First-principles data

Q: What does r2SCAN+DMFT at 600 K, paramagnetic, with an assumed rate for phonons give for Gd2MnN2 (I4/mmm) (double counting: following, bands: r2scan, kelvin: 600)?
A: The DMFT resistivity at 600 K is 171 uOhm cm and the DMFT Seebeck coefficient at 600 K is 18 μV/K.

Task: estimate the r2SCAN+DMFT at 600 K with a fixed double counting, paramagnetic, with an assumed rate for phonons result for Mg2MnAu3Sb3 (I-4m2).
Answer: DMFT resistivity at 600 K 344 uOhm cm

Task: estimate the r2SCAN+DMFT at 600 K with a fixed double counting, paramagnetic, with an assumed rate for phonons result for Cu2Sb-type AsFeMn (double counting: fixed, bands: r2scan, kelvin: 600).
Answer: DMFT resistivity at 600 K 212 uOhm cm and paramagnetic DMFT Seebeck coefficient at 600 K -9 μV/K

Q: What does r2SCAN+DMFT at 600 K with a fixed double counting, paramagnetic, with an assumed rate for phonons give for antiperovskite Mn3NiN (Pm-3m) (double counting: fixed, bands: r2scan, kelvin: 600)?
A: The DMFT resistivity at 600 K is 191 uOhm cm and the paramagnetic DMFT Seebeck coefficient at 600 K is 2 μV/K.

Task: estimate the r2SCAN+DMFT at 600 K, paramagnetic, with an assumed rate for phonons result for O6Ru2Ti (P42/mnm) (double counting: following, bands: r2scan, kelvin: 600).
Answer: DMFT resistivity at 600 K 266 uOhm cm and DMFT Seebeck coefficient at 600 K 30 μV/K

Q: What does PBEsol+DMFT at 600 K, paramagnetic, with an assumed rate for phonons give for Fe5O8 (P4332) (double counting: following, bands: pbesol, kelvin: 600)?
A: The DMFT resistivity at 600 K is 575 uOhm cm and the DMFT Seebeck coefficient at 600 K is 54 μV/K.

Task: estimate the r2SCAN+DMFT at 600 K with a fixed double counting, paramagnetic, with an assumed rate for phonons result for Mn3Te (P-1) (double counting: fixed, bands: r2scan, kelvin: 600).
Answer: DMFT resistivity at 600 K 282 uOhm cm and paramagnetic DMFT Seebeck coefficient at 600 K -6 μV/K